Computed values

1. amorphous phase of InGaZnO4 (270 K/ps quench), O atom (bonded to 3 In; 3.69 Å from the defect) at an O vacancy holding one H (charge -1; as H on metal; the missing O was bonded to 1 In, 1 Ga and 2 Zn; nearest metals Zn at 1.7 Å, Zn at 1.8 Å, Ga at 1.8 Å, In at 2.6 Å and Zn at 3.3 Å): r²SCAN (remark: such values missed their lab check; a learned potential made the glass; it may ionize in a larger cell; metals trap two of the electrons, and in HSE06 such forms are almost never as stable as charge +1) nuclear quadrupole coupling constant C_Q of ¹⁷O 4.75 MHz, electric field gradient asymmetry parameter 0.20
2. the aqueous conversion of [WO(C4H4O5)(OH)2] (distorted octahedral, singlet, ligand bound by 1 alcohol O and 2 carboxyl O, protonated at carboxyl O) to [WO2(C4H5O5)(OH)(H2O)] (octahedral, singlet, ligand bound by 1 alcohol O and 1 carboxyl O, protonated at carboxyl O ×2), balanced by liquid water; ligand, in any protonation state: L-malate: r2SCAN-D4/SMD//B3LYP-D4 with no outer waters (remark: not checked against measurements) ΔG⦵ at 25 °C 15.1 kJ mol⁻¹
3. chlorine loss from adsorbed MoO2Cl2 (MoO2Cl2* → MoO2Cl* + Cl*) on the Mo/Si-terminated (110) slab of tetragonal MoSi2: RPBE//rev-vdW-DF2 (remark: this method puts whole depositions too far uphill) ΔE_rxn (species adsorbed separately) -0.08 eV
4. AlN with an amorphous structure, one Ar atom, lowest-energy site in one cell, centered 2.19 Å from the nearest atom of the pristine glass, shortest contact Ar–N 2.46 Å: PBE0-D3(BJ) on r2SCAN+rVV10 geometries (remark: not checked against measurements; a learned potential made the glass) E(host + dissolved gas) − E(host) − E(free gas) 3.13 eV
5. free pair of neutral nitrogen and lutetium atoms, head-on approach along the lowest potential curve found, at the stated c.m. energy: scalar-relativistic CCSD(T) (remark: not checked against measurements) turning-point distance for a collision energy of 100 eV 0.844 Å, turning-point distance for a collision energy of 300 eV 0.653 Å, turning-point distance for a collision energy of 1000 eV 0.4533 Å, turning-point distance for a collision energy of 3000 eV 0.3047 Å
6. CCHCHCC on the mixed aluminum/scandium-terminated Al3Sc (111) surface: RPBE//rev-vdW-DF2 (remark: the same calculation in rev-vdW-DF2 missed its lab check) ΔEf [CH4(g)/H2(g) reference] 8.23 eV
7. monoclinic zirconium oxide [P21/c], H_i center, minimum-energy configuration at every charge state: HSE (remark: it may have changed its form; not checked against measurements) CTL (+1/-1) referenced to the valence band edge, -2% in-plane biaxial strain on (001) 4.084 eV
8. diamond-cubic Ge [Fd-3m], Be on Ge's site, charge -2, no free-carrier scattering, 1e20 defects/cm³: r2SCAN + T-matrix and Boltzmann transport (remark: this method missed its lab check on dopants that give free carriers) average rate of phonon scattering by defects at 0.5 THz from bond-stiffness changes alone 0.0094 ns⁻¹, average rate of phonon scattering by defects at 1 THz from bond-stiffness changes alone 0.17 ns⁻¹, average rate of phonon scattering by defects at 1.5 THz from bond-stiffness changes alone 1.1 ns⁻¹, average rate of phonon scattering by defects at 2 THz from bond-stiffness changes alone 5.5 ns⁻¹, average rate of phonon scattering by defects at 3 THz from bond-stiffness changes alone 8.6 ns⁻¹, average rate of phonon scattering by defects at 4 THz from bond-stiffness changes alone 6.1 ns⁻¹